Simulation summary

formula  symmetry  method  result
rhombohedral La3YSc3Se8  No. 166  r2SCAN+rVV10  La-site Vzz -2.46 ×10²¹ V/m²; ηQ(La) 0.45; magnitude of CQ(La) 12.2 MHz; highest zero-field quadrupole resonance frequency of the La nuclei 2.57 MHz; Y-site Vzz 0.40 ×10²¹ V/m²; ηQ(Y) 0.00
monoclinic Ac3Ru2O10  No. 12  DFT-r2SCAN  E_f -2.5 eV/atom
monoclinic EuTh4As5  No. 12  r2SCAN+rVV10  absolute local spin moment on Eu including SOC 6.67 μ_B
Pt3ZnB  R-3m  DFT-r2SCAN  mean imaginary part of the interband dielectric function from 800 to 2500 nm 41
Y2GaAs  Cmcm  DFT-r2SCAN  occupied As 4s band center relative to the Fermi level -10.83 eV; electron occupation of the 4p subshell per arsenic atom 4.0; occupied As 4p band center relative to the Fermi level -2.77 eV
trigonal MgAu2ZnAl  No. 156  DFT-r2SCAN  wavelength of the dip in R(λ) 750 nm; reflectivity at the dip 45 %
Na6ZnCl8  Fm-3m  r2SCAN shifted to the HSE06 gap  n(0) 1.61; high-frequency dielectric constant 2.59; 589 nm refractive index 1.63; Abbe coefficient 47; optical absorption edge at 1 μm⁻¹ (direct transitions only) 6.11 eV; theoretical absorption onset energy minus bandgap 0.22 eV
BaNi4In6  I-42m  DFT-r2SCAN  plasma energy ħω_p 1.34 eV; √⟨v_F²⟩ 1.79 ×10⁵ m/s; ρ0λ product 55.4 ×10⁻¹⁶ Ω m²; lowest plasma frequency ωp 1.19 eV; max. plasma freq. 1.40 eV; ρλ product along the best axis 51.5 ×10⁻¹⁶ Ω m²
Y4PtPS2  P2/m  DFT-r2SCAN  Y 4d partial density of states at the Fermi level per eV per Y atom 0.79; Pt 5d partial density of states at the Fermi level per eV per Pt atom 0.17; P 3p partial density of states at the Fermi level per eV per P atom 0.086; S 3p partial density of states at the Fermi level per eV per S atom 0.051
HfZr  Pmma  DFT-r2SCAN  stiffness coefficient c11 185 GPa; stiffness coefficient c12 65.2 GPa; stiffness coefficient c13 64.2 GPa; stiffness coefficient c22 174 GPa; stiffness coefficient c23 67.8 GPa; stiffness coefficient c33 173 GPa
K3CmSb2O6  P-3m1  DFT-r2SCAN  Sb-site Vzz -31.4 ×10²¹ V/m²; ηQ(Sb) 0.00; magnitude of CQ(Sb) 413 MHz; highest zero-field quadrupole resonance frequency of the Sb nuclei 124 MHz; O-site Vzz 7.55 ×10²¹ V/m²; ηQ(O) 0.17
tetragonal Tl5Se2Cl  No. 130  r2SCAN+rVV10 shifted to the HSE06 gap  n(0) 3.34; high-frequency dielectric constant 11.2; 589 nm refractive index 4.26; optical birefringence (λ → ∞) 0.025; optical birefringence at 589 nm 0.088; optical absorption edge at 1 μm⁻¹ (direct transitions only) 1.04 eV
orthorhombic CsLa2CuSe3S  No. 63  r2SCAN+rVV10  effective mass of electrons 0.66 m_0
orthorhombic Sc5Au2  No. 72  DFT-r2SCAN  spontaneous magnetization 0.079 T; DOS spin polarization at EF 74 %
monoclinic Pb3Se2Br2  No. 12  r2SCAN shifted to the HSE06 gap + SOC  n(0) 3.12; high-frequency dielectric constant 9.75; 589 nm refractive index 3.86; optical birefringence (λ → ∞) 0.544; optical birefringence at 589 nm 0.981; optical absorption edge at 1 μm⁻¹ (direct transitions only) 1.21 eV
MgPt2Zn5  Immm  DFT-r2SCAN  average Bader volume of Mg 6.3 Å3; average Bader volume of Pt 25.0 Å3; average Bader volume of Zn 14.6 Å3